{"formula": "Sc2InP", "sg": "P63/mmc", "xc": "r2SCAN", "net magnetization [μB per atom]": 0.00}
{"formula": "NaDy2TaO6", "sg": "R3", "case": "gap: G0W0", "xc": "G0W0 from r²SCAN", "remark": "4f levels left out", "calculated Eg^dir (G0W0, no excitonic effects) [eV]": 6.29}
{"formula": "TiV2O6", "sg": "Pnnm", "xc": "r²SCAN+U, with HSE06's ε∞", "top of the phonon spectrum at Γ with the LO–TO correction applied [cm-1]": 874, "greatest of the three principal refractive indices": 2.65}
{"formula": "high-pressure delta-vanadium(V) oxide", "case": "gap: HSE06, wavelength: 248, thickness: 500", "xc": "r²SCAN+U with independent particles and HSE06's gap, where absorption reaches 1 per μm", "remark": "by direct transitions alone, 0.20 eV above the indirect gap", "photon energy at which the absorption coefficient reaches 1 μm⁻¹ [eV]": 2.82}
{"formula": "CaZrO3 (calcium zirconate)", "sg": "R-3c", "xc": "HSE06", "calculated direct band gap [eV]": 5.51}
{"formula": "Ta2Nb6B", "sg": "Cmcm", "xc": "r2SCAN", "D_calc [g/cm3]": 10.42, "decomposition energy ΔEd (compound minus competing phases) [meV/atom]": 13, "energy of cohesion [eV atom⁻¹]": 6.90, "DOS at EF [per eV per atom]": 1.06}
{"formula": "GaAl4As5", "sg": "Cmc2_1", "xc": "r²SCAN+rVV10", "D_calc [g/cm3]": 4.04, "decomposition energy ΔEd (compound minus competing phases) [meV/atom]": 9, "energy of cohesion [eV atom⁻¹]": 3.90}
{"formula": "Al32O47", "sg": "C2", "xc": "r2SCAN", "net magnetization [μB per atom]": 0.00}
{"formula": "Pb4Sn2Ta2O13", "sg": "Imm2", "xc": "r2SCAN", "net magnetization [μB per atom]": 0.00}
{"formula": "Zn2SiSe4", "sg": "P-42m", "xc": "r²SCAN+rVV10", "D_calc [g/cm3]": 4.89, "energy of cohesion [eV atom⁻¹]": 3.38}
{"formula": "HfBeSi", "sg": "P6_3/mmc", "case": "spin-orbit: if heavy", "xc": "the Boltzmann equation for a metal (on r²SCAN's electron-phonon coupling, with PBEsol's spin-orbit correction)", "phonon-limited electrical resistivity at 300 K (r2SCAN, including any spin-orbit correction) [μΩ-cm]": 20.41, "electron-phonon resistivity at 300 K along the direction of highest conductivity [μΩ-cm]": 17.50, "ρ_max/ρ_min over crystal directions": 1.27, "electronic mean free path ℓ at T = 300 K from r²SCAN, with any spin–orbit coupling correction included [nm]": 30.3, "Drude relaxation time at 300 K (r2SCAN, with any spin-orbit correction) [fs]": 58.9, "r2SCAN square-wire resistivity ρ (w = 8 nm, T = 300 K, any SOC correction included) [μΩ-cm]": 65.2}
{"formula": "KNb3O6(SeO3)2", "sg": "R32", "xc": "r²SCANh", "calculated energy gap [eV]": 4.49}
{"formula": "Ta6MnFe17Ga8 (101) surface", "sg": "I4mm", "xc": "r2SCAN", "surface energy per unit area [J m⁻²]": 2.41}
{"formula": "Ti3GaO", "sg": "Cmcm", "xc": "r2SCAN", "shear modulus [GPa]": 82, "elastic modulus (E) [GPa]": 211}
{"formula": "Ag2Cu9AuO6", "sg": "P-3m1", "xc": "r²SCAN+U", "net magnetization [μB per atom]": 0.00}
{"formula": "Cs3GaOS2 (11-1) surface", "sg": "P2_1/c", "xc": "r2SCAN", "surface energy per unit area [J m⁻²]": 0.22}